One impact of a neutral 15 eV He atom on bare (100) face of W (projectile launched perpendicular to the surface, aimed to miss top-layer tungsten by 0.42 Å and tungsten 1.5 Å deep by 1.76 Å, 0 K substrate, depths taken from the highest host atom, negative above it) was studied in r²SCAN molecular dynamics (remark: one trajectory, not a mean), where its depth of the projectile at t = 0.5 fs equals -3.47 angstrom, its depth of the projectile at t = 2.9 fs equals -2.82 angstrom, its depth of the projectile at t = 5.3 fs equals -2.17 angstrom, its depth of the projectile at t = 7.8 fs equals -1.52 angstrom, its depth of the projectile at t = 10.5 fs equals -1.01 angstrom and its depth of the projectile at t = 11.9 fs equals -1.04 angstrom. One impact of a neutral 50 eV Ar atom on p(2×2) asymmetric-dimer model of clean Si(100) (incident at 75° from the normal, on a line that passes 0.90 Å from Si at the top and 1.96 Å from Si 0.7 Å below the top, slab at 0 K, depths below the host's highest atom, negative above it) was studied in r²SCAN molecular dynamics (remark: one trajectory, not a mean), where its depth of the projectile at t = 0.8 fs equals -3.21 angstrom, its depth of the projectile at t = 5 fs equals -3.04 angstrom, its depth of the projectile at t = 9.2 fs equals -2.87 angstrom, its depth of the projectile at t = 13.4 fs equals -2.71 angstrom, its depth of the projectile at t = 17.6 fs equals -2.55 angstrom and its depth of the projectile at t = 21.8 fs equals -2.40 angstrom.